Simulation summary

At the r²SCAN level, Cu2 Sb3 in R-3c shows an electronic density of states near the Fermi level (within about 0.2 eV) of 0.354 states/eV per atom.
According to GGA-PBEsol, the (100) Re3 Ru1 surface in Imm2 (8.2 Å slab) has an electronic density of states near the Fermi level (within about 0.2 eV) of 0.770 states/eV per atom.